DFT results

Fe–Ir pair (neutral atoms, isolated), state: lowest found, energy reference: free atoms; scalar-relativistic LDA (remark: not checked against measurements; lacks spin-orbit coupling, which matters here); potential energy of interaction with the atoms 1.6 Å apart: -0.040 eV; potential energy of interaction with the atoms 1.8 Å apart: -4.542 eV; potential energy of interaction with the atoms 2 Å apart: -5.672 eV
aqueous cleavage of the Si-N bond of SiH(NH2)2-NHSiH3 (a cluster model of hydrogen-rich nitride or polysilazane) by F⁻, explicit solvation by 3 further H2O, 1 mol dm⁻³ etchant, by an associative mechanism; DLPNO-CCSD(T)/CBS//B3LYP-D4 plus ωB97M-V/SMD solvation (remark: this method missed its lab check; ωB97M-V's Si-N barriers are far below those from measured etch rates); Gibbs free energy barrier at 25 °C (largest rise from the reactants or any preceding minimum): 74.5 kJ/mol; log10 of the pseudo-first-order Eyring rate constant per bond in s⁻¹ at 25 °C and 1 mol/L etchant: -0.3
perovskite cell of 8 SrTiO₃ units with 4 of its strontium atoms replaced by barium, one quasi-random cell, (110) film at +2% biaxial strain, space group Cc; PBEsol (remark: not checked against measurements; for one orientation of the dopants); softest optical mode frequency at Γ (40 atoms per cell, LO-TO splitting not included): 80 1/cm; highest Γ-point optical phonon frequency (40-atom cell, without LO-TO splitting): 783 1/cm
gas-phase dissociative ionization e⁻ + AcOnBu → nBu + OAc⁺ (rearranged) + 2 e⁻, parent molecule: butyl acetate; PBE0-D3(BJ)//ωB97X-D3(BJ); Eth (thermochemical, 0 K): 11.46 eV
InGaZnO₄ (amorphous, 6.9 surface OH per nm²), C atom (in CH4GaO; bonded to 3 H and Ga) of the adsorbed product of the step O-GaMe2* + H2O → O-GaMe(OH)* + CH4 (earlier: GaMe3 binds at O-H and loses Me as CH4), adsorbed at an areal density of 0.86/nm²; r²SCAN ΔSCF on r²SCAN+rVV10 geometries (remark: its lab check passed, but had no case like this; one small patch, and a learned potential made the glass; the surface is metastable, as it has a lower form; the product may have lower forms); C 1s XPS binding energy referred to the vacuum level of the surface before adsorption and calibrated to a single measured peak: 289.45 eV
a-SiO₂ with an OH site density of 4.1 sites/nm², reaction imidazole → N2C3H3* + H* (by N-H scission, opening one of the surface's Si-O bonds), surface cell area 1.45 nm², p = 10 Pa; transition-state theory on ωB97M-V//r²SCAN+rVV10 (remark: r2SCAN+rVV10 missed its lab check on sticking probabilities; one patch of a glass that a learned potential made; the slab has a lower form; with estimated vibrations); common logarithm of the forward reaction rate coefficient (per second, from the adsorbed state) at 250 °C: -10.3
alpha-GeSe, S incorporated on the Se sublattice (S_Se); HSE06; nearest-neighbor S-Ge distance (charge state 0): 2.40 angstrom; displacement of S from the lattice site in charge state 0: 0.09 angstrom
gaseous SiF3(NEt2), name: (diethylamino)trifluorosilane; ωB97M-V//ωB97X-D3(BJ) (remark: not checked against measurements); IE_v: 9.24 eV; adiabatic ionisation energy: 8.67 eV